At the HSE06+D3(BJ) level, monoclinic As1 Se1 in #14 shows a calculated Eg^dir of 2.165 eV.
At the DFT-PBEsol level, trigonal Ag7 Co2 Sb1 Sn2 in #164 (at 12 GPa) shows a total magnetic moment per atom of 0.04 μ_B/atom.
At the MACE-MPA-0 (machine-learned potential) level, orthorhombic Bi2 S3 in #56 (+0.8% biaxial strain in the (001) plane) shows an E(ε) − E(0) of 0.566 meV atom⁻¹ and a mean in-plane stress σ∥ (positive = tensile) of 0.373 GPa.
According to BEEF-vdW, C4O2Se4 in P21/c has a volume per atom of 22.6 Å3/atom.
At the DFT-HSE06 level, cubic Ge1 O3 Si1 in #221 (on the lattice of GeTiO3) shows a calculated bandgap of 2.48 eV.
According to DFT-PBEsol, CsClF2 in P63/mmc (remark: doubtful) has a harmonic average of the effective mass of holes over crystal directions of 4.023 m_0.
At the DFT-HSE06 level, hexagonal In1 Pd1 Sr1 in #189 shows an E_form of -0.73 eV/atom.
According to DFT-PBEsol, rhombohedral As5 Ga1 In4 in #166 (remark: doubtful) has a near-Fermi-level density of states (DOS, window half-width ≈ 0.2 eV) of 0.528 states/eV per atom.
At the DFT-PBEsol level, orthorhombic Co1 Fe5 Pd4 in #65 shows a maximum site-projected spin moment of 2.939 Bohr magnetons.
At the DFT-r2SCAN level, Ni2Ag2In5Bi in P3m1 (at 1 GPa) shows a volume per atom of 20.9 Å3/atom.
According to DFT-PBEsol, MgZr4Co5 in P4/mmm has an E_form of -0.25 eV/atom.
At the optB88-vdW level, Sr2PtCoSi2 in P-4m2 (remark: doubtful: it relaxed to a cell whose proportions differ from the given one's by over 8%) shows a near-Fermi-level density of states (DOS, window half-width ≈ 0.2 eV) of 0.657 states/eV per atom, a Voigt–Reuss–Hill shear modulus of 28.09 GPa, a Young's modulus (Voigt–Reuss–Hill average) of 66.45 GPa, a C11 of 102.5 GPa, a C12 of 24.05 GPa and a C13 of 23.30 GPa.